Compound & Symmetry & Case & Method & Cell volume per atom [Å³ per atom] \\
\hline
Cu6 Se8 Ta1 V1 & P4̄m2 & under biaxial strain of -2% in the (001) plane & DFT (PBEsol) & 20.8 \\
In1 O3 Sc1 & P6₃/mmc & - & DFT-LDA & 12.4 \\